When TiZrSr$_{2}$O$_{6}$ (P4mm) is calculated with DFT (LDA), the lowest zone-center optical phonon frequency (negative if imaginary) is -55.96 cm-1, the orientationally averaged electronic relative permittivity ε$_{r}$,∞ is 5.179, the long-wavelength index of refraction (isotropic average) is 2.276 and the birefringence Δn (n$_{e}$ − n$_{o}$) is -0.066.